First-principles data

(Sr, Mo) co-doped monoclinic HfO2 (P21/c) with 3.12% Sr and 3.12% Mo on the cation sites, stress-free, one quasi-random Hf30SrMoO64 cell
functional: GGA-PBEsol
remark: not checked against measurements
shortest cell edge in the pseudocubic setting: 5.110 angstrom
middle pseudocubic lattice parameter: 5.190 angstrom
longest pseudocubic lattice constant: 5.270 angstrom

α-AlF3(11-20) slab, reaction Al* + 3 F* + 3 C2H6(g) → Al vacancy + Al(C2H5)3(g) + 3 HF(g) at a top Al atom (originally bonded to 5 F), 1.39 nm² cell
functional: ωB97M-V//r²SCAN+rVV10
remark: r2SCAN+rVV10 missed its lab check on which materials etch
energy of the overall reaction per atom removed: 10.13 eV

single sodium atom on the (100) face of molybdenum
functional: GGA-PBEsol
d(ad–Mo), shortest, most stable site: 3.31 angstrom
zad − z_top(clean) at the lowest-energy site: 2.50 angstrom
Bader charge at the most stable site: 0.71 e
magnitude of the adatom's Hirshfeld magnetic moment (spin only) at the lowest-energy site: 0.00 μB

abstraction Si(CH3)4(g) + O(g) → Si(CH2)(CH3)3(g) + OH(g)
functional: PW6B95-D3(BJ)//ωB97X-D3(BJ)
remark: the same calculation in ωB97M-V missed its lab check on activation energies
ΔH‡(298 K) relative to separated reactants on the triplet surface: 6.4 kJ/mol

monoclinic gallium(III) oxide, nearest-neighbor F_O–Li_Ga pair, charge +1, spin 1, on the Ga site with 4 O at a mean 1.84 Å and the O site with 3 Ga at a mean 1.91 Å, about Cs symmetry, nucleus: Ga with 6 O at 1.93 to 2.07 Å, 2.01 Å from the atom with the most spin, mean of 2 alike
functional: PBEsol on HSE06 geometries
remark: the sign means little, as η is near 1
CQ(⁶⁹Ga): 10.3 MHz

the reaction SiCl3OC(CH3)(CHC(CH3)(O))* → acac* + SiCl3* on Co/Si-terminated CoSi2(110), acac: acetylacetonate
functional: RPBE//rev-vdW-DF2
remark: a lower, chelated state may have been missed; only an estimate, as no saddle converged; the reactant is unbound in this method, so this means little
Ea from the adsorbed reactant: 0.73 eV

Hf adatom on bare AlN(10-10)
functional: transition-state theory on rev-vdW-DF2 with r²SCAN+rVV10's prefactor
remark: the same calculation in r2SCAN+rVV10 missed its lab check on barriers; the adatom is metastable, as it's lower once it enters or rearranges the surface
jump rate per path in the next-easiest direction after the easiest at 25 °C: 7.2e-42 s⁻¹
jump rate per path in the next-easiest direction after the easiest at 100 °C: 6.1e-31 s⁻¹
jump rate per path in the next-easiest direction after the easiest at 250 °C: 1.8e-18 s⁻¹
jump rate per path in the next-easiest direction after the easiest at 400 °C: 1.4e-11 s⁻¹

beta-silicon nitride, Si-site vanadium, charge 0, spin 1/2, about Cs symmetry, nucleus: N with 3 Si at 1.73 to 1.74 Å, 4.22 Å from the atom with the most spin, mean of 2 alike
functional: r²SCAN on HSE06 geometries
e²Qq/h (¹⁴N): -2.26 MHz
N↑ − N↓ in the atom's Voronoi cell: 0.001 electrons